Simulation summary

Calculations on the 193Ir Mössbauer spectrum of orthorhombic CaIrGa (Imma) with DFT (r2SCAN) yield an iridium isomer shift referenced to metallic iridium of 0.15 mm/s. With DFT (r2SCAN), we obtain for the 193Ir Mössbauer spectrum of cubic HfRuIrZn (F-43m) an iridium isomer shift referenced to metallic iridium of 0.22 mm/s and an electric quadrupole splitting at the iridium nucleus of 0.00 mm/s. Calculations on the 193Ir Mössbauer spectrum of orthorhombic Sc6IrCu5 (Cmmm) with DFT (r2SCAN) yield an iridium isomer shift referenced to metallic iridium of 2.14 mm/s. Calculations on the 193Ir Mössbauer spectrum of tetragonal LaIrPO (P4/nmm) with DFT (r2SCAN) yield an iridium isomer shift referenced to metallic iridium of -0.50 mm/s. Calculations on the 193Ir Mössbauer spectrum of Y3IrSi2 (Pnma) with DFT (r2SCAN) yield an iridium isomer shift referenced to metallic iridium of 1.31 mm/s. With DFT (r2SCAN), we obtain for the 193Ir Mössbauer spectrum of monoclinic CaY3Ir (P2_1/m) an iridium isomer shift referenced to metallic iridium of 2.67 mm/s. Calculations on the 193Ir Mössbauer spectrum of orthorhombic La4IrS3 (Cmmm) with r2SCAN+rVV10 yield an iridium isomer shift referenced to metallic iridium of 3.76 mm/s. With DFT (r2SCAN), we obtain for the 193Ir Mössbauer spectrum of monoclinic SrIrO3 (C2/c) an iridium isomer shift referenced to metallic iridium of -1.39 mm/s. With DFT (r2SCAN), we obtain for the 193Ir Mössbauer spectrum of CsIrP4O12 (P21) an iridium isomer shift referenced to metallic iridium of -2.73 mm/s. Calculations on the 193Ir Mössbauer spectrum of tetragonal NbMoIr2 (P4/mmm) with DFT (r2SCAN) yield an iridium isomer shift referenced to metallic iridium of 1.05 mm/s. With DFT (r2SCAN), we obtain for the 193Ir Mössbauer spectrum of monoclinic CaLa3Ir (P2_1) an iridium isomer shift referenced to metallic iridium of 2.99 mm/s. With r2SCAN+rVV10, we obtain for the 193Ir Mössbauer spectrum of monoclinic Ni5IrTe12 (C2/m) an iridium isomer shift referenced to metallic iridium of -0.58 mm/s.